Simulation summary

When Fe on Si's site in 3C-SiC (space group F-43m) (charge +2, 2 unpaired electrons, no free-carrier scattering, 1e20 defects/cm³) is calculated with PBEsol (partly with r²SCAN force constants) + T-matrix and Boltzmann transport (remark: the same calculation in r2SCAN missed its lab check on dopants that give free carriers; the defect's scattering is probably a little low; leaves out scattering by the defect's spin or reorientation; may not be converged in the phonon mesh; from a small supercell, whose images affect the defect strongly), the phonon heat conductivity at a temperature of 200 K is 378 W m⁻¹ K⁻¹, the phonon heat conductivity at a temperature of 400 K is 185 W m⁻¹ K⁻¹ and the phonon heat conductivity at a temperature of 600 K is 128 W m⁻¹ K⁻¹.